We ran RPBE on ordered Zn-for-Si substitution (1 per 16 Si sites) in silicon (space group Fd-3m, no. 227) (neutral Si15Zn cell of symmetry F-43m) and found that its average lattice constant a (per host unit cell) is 5.512 Å.
When ordered Y-for-Al substitution (1 per 4 Al sites) in aluminum nitride (space group P63mc, no. 186) (wurtzite structure, neutral Al3YN4 cell of symmetry P3m1, Y fills whole (0001) planes) is calculated with PBEsol, the average lattice constant a (per host unit cell) is 3.251 Å and the average lattice constant ⟨c⟩ in terms of the host cell is 5.294 Å.
When ordered Si-for-As substitution (1 per 8 As sites) in gallium(III) arsenide (space group F-43m, no. 216) (neutral Ga8As7Si cell of symmetry F-43m) is calculated with r²SCAN, the average lattice constant a (per host unit cell) is 5.662 Å and the volume change per Si atom relative to the pure host is -1.6 Å³.